First-principles data

Calculations on a nanosheet of monoclinic HfSSe<sub>3</sub>Ti (Pm) (1-layer) with DFT-PBE (remark: doubtful) yield a density of states N(E) averaged over approximately E<sub>F</sub> ± 0.2 eV of 0.140 states/eV per atom.
Calculations on a (1 0 0) slab of orthorhombic GePt<sub>2</sub>Si (Pmn2<sub>1</sub>) (film thickness 5.4 Å) with DFT-PBEsol yield a density of states N(E) averaged over approximately E<sub>F</sub> ± 0.2 eV of 0.437 states/eV per atom.
Calculations on cubic SnTi<sub>3</sub> (Pm-3m) with DFT (LDA) yield a density of states N(E) averaged over approximately E<sub>F</sub> ± 0.2 eV of 1.463 states/eV per atom and a ⟨v<sub>F</sub>⟩ of 1.856 10⁵ m/s.
Calculations on the (111) surface of δ-TiH2 (Fm-3m) (7.7 Å film) with DFT (LDA) yield a density of states N(E) averaged over approximately E<sub>F</sub> ± 0.2 eV of 0.784 states/eV per atom.
With DFT-r2SCAN, we obtain for a (1 0 0) slab of monoclinic Mo<sub>2</sub>Nb<sub>2</sub>W<sub>3</sub> (C2/m) (film thickness 4.9 Å) a density of states N(E) averaged over approximately E<sub>F</sub> ± 0.2 eV of 1.230 states/eV per atom.
Calculations on body-centered cubic Nb with WC yield a density of states N(E) averaged over approximately E<sub>F</sub> ± 0.2 eV of 1.492 states/eV per atom and a ⟨v<sub>F</sub>⟩ of 5.707 10⁵ m/s.
Calculations on tetragonal MgS<sub>2</sub>Sn (P4/mmm) with DFT-PBEsol yield a density of states N(E) averaged over approximately E<sub>F</sub> ± 0.2 eV of 0.052 states/eV per atom.
With DFT-PBE, we obtain for Al2Cu (Cmcm) a density of states N(E) averaged over approximately E<sub>F</sub> ± 0.2 eV of 0.351 states/eV per atom.
Calculations on orthorhombic Ca<sub>2</sub>GaSb (Amm2) with PBE+D4 yield a density of states N(E) averaged over approximately E<sub>F</sub> ± 0.2 eV of 0.643 states/eV per atom and a ⟨v<sub>F</sub>⟩ of 3.545 10⁵ m/s.
With DFT-PBEsol, we obtain for a nanosheet of monoclinic FePTe<sub>3</sub> (C2/m) (1-layer) (remark: doubtful: the average over energy may be far from the value at the Fermi level itself, and can even change the other way) a density of states N(E) averaged over approximately E<sub>F</sub> ± 0.2 eV of 0.504 states/eV per atom.
Calculations on a (1 0 0) slab of tetragonal CMoTi (I-4m2) (film thickness 6.3 Å) with DFT-PBEsol yield a density of states N(E) averaged over approximately E<sub>F</sub> ± 0.2 eV of 0.784 states/eV per atom.
Calculations on a thin (11-20)-oriented layer of AlAs (thickness t ≈ 9 Å) with DFT-PBEsol yield a density of states N(E) averaged over approximately E<sub>F</sub> ± 0.2 eV of 0.249 states/eV per atom.
Calculations on RhO2 (P42/mnm) with DFT-PBE yield a density of states N(E) averaged over approximately E<sub>F</sub> ± 0.2 eV of 0.617 states/eV per atom.
Calculations on a (3 1 1) slab of cubic Mg (Fm-3m) (film thickness 5.4 Å) with PBEsol+D3(BJ) (remark: doubtful) yield a density of states N(E) averaged over approximately E<sub>F</sub> ± 0.2 eV of 0.719 states/eV per atom.
Calculations on the (100) surface of YTiSi (P4/nmm) (10.1 Å film) with DFT-r2SCAN yield a density of states N(E) averaged over approximately E<sub>F</sub> ± 0.2 eV of 0.553 states/eV per atom, a near-E<sub>F</sub> spin polarization of -14.28 % and a largest on-site spin moment of 0.899 μ_B.
With WC, we obtain for the (010) surface of HfZrSi2 (P21/m) (7.6 Å film) (remark: doubtful) a density of states N(E) averaged over approximately E<sub>F</sub> ± 0.2 eV of 0.430 states/eV per atom.
Calculations on the (110) surface of ZrTi3N4 (P4/mmm) (10.8 Å film) with DFT-PBE yield a density of states N(E) averaged over approximately E<sub>F</sub> ± 0.2 eV of 0.410 states/eV per atom.
Calculations on a (0 1 0) slab of orthorhombic HfNTi (Cmmm) (film thickness 15.1 Å) with DFT-PBEsol yield a density of states N(E) averaged over approximately E<sub>F</sub> ± 0.2 eV of 0.755 states/eV per atom.
With WC, we obtain for a (11-20) slab of gray antimony (Sb) (film thickness 19.5 Å) (remark: doubtful) a density of states N(E) averaged over approximately E<sub>F</sub> ± 0.2 eV of 0.202 states/eV per atom.
With rev-vdW-DF2, we obtain for monoclinic Hf<sub>2</sub>S<sub>3</sub>Te<sub>3</sub>V (Cm) (remark: doubtful) a density of states N(E) averaged over approximately E<sub>F</sub> ± 0.2 eV of 0.681 states/eV per atom.
With DFT-PBEsol, we obtain for the (101) surface of L10 PdPt (P4/mmm) (6.8 Å film) a density of states N(E) averaged over approximately E<sub>F</sub> ± 0.2 eV of 2.170 states/eV per atom.
Calculations on trigonal CoLuSeTe (P3m1) with revPBE yield a density of states N(E) averaged over approximately E<sub>F</sub> ± 0.2 eV of 0.718 states/eV per atom and a ⟨v<sub>F</sub>⟩ of 3.266 10⁵ m/s.
Calculations on a (1 0 0) slab of orthorhombic MoTaW (Fmm2) (film thickness 4.8 Å) with DFT-PBEsol yield a density of states N(E) averaged over approximately E<sub>F</sub> ± 0.2 eV of 1.407 states/eV per atom.
With DFT-PBEsol, we obtain for a (10-10) slab of rhombohedral CNNb<sub>2</sub> (R-3m) (film thickness 4.5 Å) a density of states N(E) averaged over approximately E<sub>F</sub> ± 0.2 eV of 0.656 states/eV per atom.
Calculations on a thin (110)-oriented layer of CoMnNiPt (about 8 Å thick, orientation given in the ordered crystal's axes, with copper in place of the outermost manganese) with DFT-r2SCAN yield a density of states N(E) averaged over approximately E<sub>F</sub> ± 0.2 eV of 0.723 states/eV per atom, a near-E<sub>F</sub> spin polarization of -53.22 % and a largest on-site spin moment of 3.603 μ_B.
Calculations on a nanosheet of trigonal HfSeTe (P-3m1) (2 ML) with PBE+D3(BJ) yield a density of states N(E) averaged over approximately E<sub>F</sub> ± 0.2 eV of 0.225 states/eV per atom.
Calculations on monoclinic Ga<sub>8</sub>HfNa (C2/m) with DFT-PBE yield a density of states N(E) averaged over approximately E<sub>F</sub> ± 0.2 eV of 0.333 states/eV per atom.
With DFT-PBE, we obtain for the (110) surface of Ta2MoCo (Fm-3m) (4.5 Å film) a density of states N(E) averaged over approximately E<sub>F</sub> ± 0.2 eV of 1.304 states/eV per atom and a largest on-site spin moment of 0.001 μ_B.
Calculations on a thin (11-20)-oriented layer of MoP (≈10 Å thick, P → C substitution at the outermost P sites) with DFT-PBE yield a density of states N(E) averaged over approximately E<sub>F</sub> ± 0.2 eV of 0.666 states/eV per atom.
With DFT (LDA), we obtain for a (1 1 1) slab of CaF2-type CoSi<sub>2</sub> (film thickness 18.4 Å) a density of states N(E) averaged over approximately E<sub>F</sub> ± 0.2 eV of 0.474 states/eV per atom.
Calculations on a (11-20) slab of trigonal Co<sub>2</sub>NiSi<sub>6</sub> (P-3m1) (film thickness 5.6 Å) with DFT (LDA) yield a density of states N(E) averaged over approximately E<sub>F</sub> ± 0.2 eV of 0.520 states/eV per atom.
Calculations on a (0 0 1) slab of orthorhombic Ag<sub>2</sub>HgSr (Cmcm) (film thickness 11.3 Å) with RPBE yield a density of states N(E) averaged over approximately E<sub>F</sub> ± 0.2 eV of 0.457 states/eV per atom.